First-principles data

Within r²SCAN-L, an atomically thin sheet of SnH₂F₂ (P2₁, monoclinic) (1L nanosheet) (remark: doubtful) is found to have an effective mass of electrons of 1.77 mₑ.
A sheet of In2SeS (P63mc) (1 layer) was studied in r²SCAN+D3(BJ)-ATM+SOC (remark: doubtful), where its electron affinity χ equals 4.38 eV.
Within PET-OMat-S (machine-learned potential), a (110)-oriented surface of RhPtCu₄ intermetallic (P4/mmm, tetragonal) (7.7 Å thick layer) is found to have an E_surf of 1.78 J/m^2.
A (110)-oriented surface of Hf₅Fe₄Al intermetallic (P4/mmm, tetragonal) (8.8 Å thick layer) was studied in PBEsol, where its density of states within about 0.2 eV of the Fermi energy equals 0.809 states/eV per atom, its DOS spin polarization near EF equals -20.12 % and its largest atomic spin magnetic moment equals 0.636 μ_B.
Within r²SCAN+D4, InGa₆P₂As₅ (Imm2, orthorhombic) is found to have a calculated largest Eg near the Fermi energy of 1.071 eV and a calculated ε(lowest unoccupied) − ε(highest occupied) of 1.071 eV.
Within WC, the neutral point defect v_Ag (site 2 of 2) in LaAu₁₀Ag₂ intermetallic (P-1, triclinic) (supercell size: 26 atoms, reference: pure elements) (remark: doubtful: it includes the strain energy of another functional's geometry) is found to have a formation energy of 1.18 eV.
The neutral point defect v_Al (site 4 of 4) in AgAl₇ intermetallic (P4/mmm, tetragonal) (32-atom supercell) was studied in PBEsol, where its density of states within about 0.4 eV of the Fermi energy equals 0.389 states/eV per atom.
Within HSE06, Hf2Pt3Ni3 (P63/mmc) is found to have a density of states within about 0.4 eV of the Fermi energy of 0.111 states/eV per atom.
Within r²SCAN, the neutral point defect Hᵢ in monoclinic iron orthoniobate (P2/c, monoclinic) (24-atom supercell) is found to have a total spin magnetic moment of the cell of 19 μ_B and a largest atomic spin magnetic moment of 4.111 μ_B.
A (001)-oriented surface of Rh₂ZnIn₅ intermetallic (P4₂/m, tetragonal) (7.1 Å thick layer) was studied in vdW-DF3-opt2 (remark: doubtful: it includes the strain energy of another functional's geometry), where its E_surf equals 1.24 J/m^2.
Within PBEsol, HfAuAl intermetallic (P6₃/mmc, hexagonal) is found to have a volume of 17.5 A^3/atom.
A (100)-oriented surface of Ni₅Cu₆ intermetallic (C2/m, monoclinic) (12.2 Å thick layer) was studied in r²SCAN+rVV10, where its work function equals 4.67 eV.
Within BLYP, a vanadium substitutional on manganese in Mn₂Al₅ intermetallic (R-3m, rhombohedral) (1 in every 8 substituted) (remark: doubtful) is found to have a total spin magnetic moment of the cell of 1.056 μ_B.
A neutral Nb vacancy (site 3 of 3) in Nb7Ru (I4/mmm) (32-atom cell, Nb-rich) was studied in PBEsol, where its formation energy equals 3.52 eV.
The neutral point defect Sb_Te (site 1 of 5) in a sheet of ordered BiSbS₀.₅Te₂.₅ (supercell size: 20 atoms, reference: pure elements) was studied in r²SCAN, where its formation energy equals 1.11 eV.
Pd substituting for Pt (next to 6 Bi) in Pt2Bi3Te (P-3) (1 in 12) was studied in PBEsol, where its substitution energy equals 0.15 eV.